Computed values

L12 Fe3Ge, ion: Fe, by: vacancy, directions: 1 by r²SCAN (on a learned potential's structures, which DFT didn't relax again where its forces were small, with any size correction from that potential's own relaxations) -> E_m(V_Fe) along the lowest-barrier path 1.09 eV